When C18H10Cl2N2O4 (P21/c) is calculated with r2SCAN, the electronic band gap at the r2SCAN level without SOC is 1.23 eV.
When RhPdCuSe4 (Imma) is calculated with r2SCAN, the E_form is -0.41 eV/atom.